First-principles data

Compound, Symmetry, Method, Bulk elastic modulus [GPa]
Cd2 Sm1, "P6/mmm, hexagonal", DFT-r2SCAN, 57
As1 Ba2 Pd8, "Amm2, orthorhombic", DFT-r2SCAN, 102
Mo4 Y1 Zr1, "F-43m, cubic", DFT-r2SCAN, 170
B2 C2 Tm1, "P4/mbm, tetragonal", DFT-r2SCAN, 194